Compound	Space group	System	Method	Substitution energy [eV]
ZnIr2Se4	#141	sulfur on the selenium site (SSe), substitution level 1/16	DFT (PBEsol)	-0.25